Crystal & System & Theory & Remark & Result \\
\hline
aqueous-phase HF attack on a GeH(GeH$_{3}$)$_{2}$–H cluster representing germanium with cleavage of the Ge–H bond & no further explicit waters, etchant at 1 mol/L, direct path with no adduct & ωB97M-V/SMD//B3LYP-D4 & this method missed its lab check; ωB97M-V's barriers for Ge and SiGe are far above those from measured etch rates & gas-phase electronic part of the Gibbs energy barrier at 25 °C 174.0 kJ/mol; continuum solvation part of the Gibbs energy barrier at 25 °C -33.9 kJ/mol; zero-point part of the Gibbs energy barrier at 25 °C -0.2 kJ/mol; thermal enthalpy part of the Gibbs energy barrier at 25 °C -1.1 kJ/mol; entropic (-TΔS) part of the Gibbs energy barrier at 25 °C 30.4 kJ/mol \\
the gas-phase reaction WO2F2 → WO2F + F & - & r2SCAN-D4//PBE0-D3(BJ) & - & reaction enthalpy at 298 K 593.1 kJ/mol \\
thermal-mode ALD of MoSi$_{2}$, step 1 MoCl$_{5}$, step 2 SiHCl$_{3}$, step 3 H$_{2}$, on the Si-terminated tetragonal MoSi$_{2}$(112) growth surface & doses: 10 Pa for 2 s then 100 Pa for 10 s then 100 Pa for 10 s, with 5 s purges & a mean-field microkinetic model on optB88-vdW//rev-vdW-DF2 (worse than guessing on published processes) & this model missed its lab check; some by-products' volatility is assumed; saturation is unsure, as dense layers rebuild the surface; etching; that may be false, as this functional puts deposition too far uphill; the amount may depend on the film's assumed reach & net Mo growth per cycle (200 °C) -2.5 atoms/nm²; net Si growth per cycle (200 °C) -5.0 atoms/nm²; net Mo growth per cycle (300 °C) -5.0 atoms/nm²; net Si growth per cycle (300 °C) -10 atoms/nm²; net Mo growth per cycle (400 °C) -5.0 atoms/nm²; net Si growth per cycle (400 °C) -10 atoms/nm² \\
amorphous In-Ga-Zn-O (In:Ga:Zn = 4:1:1) & In atom (bonded to 5 O; to 6 O without the defect; 2.77 Å from the defect) at an O vacancy (charge +2; the missing O was bonded to 3 In and 1 Ga; nearest metals Ga at 1.6 Å, In at 2.1 Å, In at 2.5 Å, In at 2.8 Å and In at 3.3 Å) & HSE06 on r2SCAN geometries & such values missed their lab check, which had only other elements; a learned potential made the glass & quadrupole coupling C_Q of ¹¹⁵In -131 MHz \\
bare TiN(100) surface & reaction PhSH → SPh* + H* (by S-H scission, with the H going to the surface's N; PhSH = benzenethiol), supercell area of 1.16 nm² & rev-vdW-DF2//r2SCAN+rVV10 & r2SCAN+rVV10 missed its lab check on barriers & activation barrier (from the adsorbed state) 0.18 eV; transition-state energy (relative to the separated reactants) -0.85 eV \\
gaseous Ru(C6H6)⁻ & quartet, anion of: (benzene)ruthenium & r2SCAN-D4//ωB97X-D3(BJ) & the doublet is spin-contaminated, so the true gap may differ much & electronic energy of the doublet relative to the quartet 0.46 eV \\
Hf(NH)* on Hf/N-terminated HfN(100) & - & rev-vdW-DF2 & this method missed its lab check; the program warned about an electronic state & formation energy (against Hf(s), NH3(g) and H2(g)) 0.01 eV \\
SiI(ads) → I(ads) + Si(ads) on Mo(110) with 16.9 Si atoms per nm² preadsorbed & A = 1.12 nm² & RPBE//rev-vdW-DF2 & the barrier may be too high, as the path starts above the reactants' lowest state; the saddle has no imaginary mode on a rigid slab & reverse activation barrier from the separately adsorbed products 0.39 eV \\
gaseous SnI⁺ & singlet, cation of: tin monoiodide & ωB97X-D3(BJ) & - & Hirshfeld charge on the Sn atom 0.85 e; Hirshfeld charge on the I atom 0.15 e \\
the gas-phase reaction Ru(chd)(CO)3 → Ru(CO)3 + chd & chd: 1,3-cyclohexadiene & a collision-limit estimate on CCSD(T)//PBE0-D3(BJ) with Lindemann falloff & not checked against measurements & log10 of an upper bound on the rate constant in s⁻¹ (300 °C, in 100 Pa of N2) -5.1 \\
clean Cu(111) & reacted AlH3(NMe3) (split into C3H11AlN (on Cu) and H (on Cu)), adsorbed at a surface density of 1.14 × 10¹⁴ per cm² & r2SCAN on r2SCAN+rVV10 geometries & other products may be lower & work function with the adsorbate 3.01 eV \\
1st intermediate of Ge-O cleavage by aq. HF$_{2}$⁻ (Ge(OH)F$_{2}$-OGe(OH)$_{3}$, cluster model for GeO$_{2}$) & 3 further explicit waters, etchant at 1 mol/L, associative path; at this point: adduct & B3LYP-D4/C-PCM & - & Ge-O distance (bond to the leaving group) 1.799 Å \\
amorphous In-Ga-Zn-O (In:Ga:Zn = 1:1:4) & O atom (bonded to 4 Zn at 1.98 to 2.00 Å), quenched sample no. 4, free of defects & r2SCAN with semicore states & such values missed their lab check; a learned potential made the glass; the sign means little, as η is near 1 & quadrupole coupling C_Q of ¹⁷O 1.76 MHz \\
reduced-density amorphous InGaZnO$_{4}$ (ρ = 5.53 g cm⁻³) & O atom (bonded to 2 In and 1 Ga; to 3 In and 1 Ga without the defect; 3.33 Å from the defect) at an O vacancy holding one H (charge -1; as H on metal; the missing O was bonded to 3 In and 1 Ga; nearest metals Ga at 1.9 Å, In at 2.6 Å, In at 2.7 Å, In at 3.1 Å and Ga at 3.2 Å) & r2SCAN & such values missed their lab check; a learned potential made the glass; metals trap two of the electrons, and in HSE06 such forms are almost never as stable as charge +1; includes a lasting rearrangement of the glass & quadrupole coupling C_Q of ¹⁷O 5.25 MHz; field-gradient asymmetry η 0.52 \\
(110)-oriented MgF$_{2}$ surface & reaction Mg* + TMEDA(g) → Mg(TMEDA)* (TMEDA = tetramethylethylenediamine) at a top Mg atom (originally bonded to 5 F), cell area 1.58 nm² & RPBE//r2SCAN+rVV10 & not checked against measurements & reaction energy of the ligand's uptake -0.18 eV \\
β-Si$_{3}$N$_{4}$(0001) surface with 6.0 NH$_{2}$ and 6.0 NH groups per nm² & N atom (in F5H5HfN3W; bonded to 2 H and Hf) of the adsorbed product of the step Hf-N-H* + WF6 → Hf-N-WF5* + HF (earlier: HfCl4 binds at N-H and loses Cl as HCl, then NH3 replaces the grafted group's Cl with NH2, releasing HCl (three times)), adsorbed at a surface density of 0.67 × 10¹⁴ per cm² & r2SCAN on r2SCAN+rVV10 geometries & the product may have lower forms & Bader charge of N (ground state) -1.37 e; Bader charge of N (with the core hole, counting its charge) -1.26 e; adsorbate's gain of Bader electrons with the core hole (which overstates the charge transfer) 0.19 \\